Computed values

* Cu2ZnGeTe2S2 [P1], temperature: 300, bands: hse06, carriers: electrons, doping: 19: strained cells' stresses (r2SCAN) longitudinal modulus used as AMSET input 108 GPa
* magnesium cadmium tin phosphide (MgCdSn2P4) [I-4], temperature: 600, bands: hse06, carriers: electrons, doping: 19: AMSET without the carriers' screening of phonons (r2SCAN's bands fitted to HSE06's, with spin-orbit coupling) μe (AMSET, 600 K) 413 cm²/Vs, electron mobility μe at 600 K along the second-highest-mobility axis (AMSET) 414 cm²/Vs, polar optical phonon (POP) fraction of intrinsic electron scattering at 600 K 94 %, inverse electron lifetime due to polar phonons in the impurity-free crystal at 600 K 25.5 per ps, μe (n = 10¹⁹ cm⁻³, 600 K, AMSET) 221 cm²/Vs, n-type electrical conductivity from AMSET at a carrier density of 10¹⁹ cm⁻³ and T = 600 K 354 S/cm